Calculated properties

Calculations on CaCuSrTe$_3$ (Cmcm) with r2SCAN+rVV10 yield a mean imaginary part of the interband dielectric function from 800 to 2500 nm of 9.4. Calculations on Co5Ga6 (Immm) with r2SCAN yield an elastic stiffness constant C$_{44}$ of 102 GPa, an elastic stiffness constant C$_{55}$ of 45.7 GPa and an elastic stiffness constant C$_{66}$ of 100 GPa. With r2SCAN+rVV10, we obtain for Cr3Nb5Se20 (Pm) a g(E$_F$) of 0.20 per eV per atom. With r2SCAN, we obtain for Cu4GeP10 (R3m) a calculated minimum vertical gap between the valence and conduction bands of 0.93 eV. Calculations on Co$_6$CrTi$_5$ (Cmmm) with r2SCAN yield a heat of formation of -0.3 eV atom⁻¹. Calculations on Ag$_2$S$_4$SrV (I222) with r2SCAN yield an Ag 4d orbital occupancy per atom of 9.8, an Ag 4d-band center vs. E$_F$ (occupied states) of -4.30 eV, a V 3d orbital occupancy per atom of 3.6, a V 3d-band center vs. E$_F$ (occupied states) of -2.74 eV, a S 3p orbital occupancy per atom of 4.9 and a S 3p-band center vs. E$_F$ (occupied states) of -3.49 eV. With r2SCAN, we obtain for BaO$_8$Pd$_4$ (R$\bar{3}$m) a Pugh's ductility index (B/G) of 2.47, a longitudinal wave velocity of 4.81 km/s, a v$_t$ of 2.47 km/s, an average sound velocity of 2.77 km/s, a T$_D$ of 325 K and a minimum lattice contribution to the thermal conductivity of 0.84 W/m-K. Calculations on Cs$_3$HoSb$_2$ (Ibam) with r2SCAN+rVV10 yield a VB1–VB2 splitting of 0.22 eV.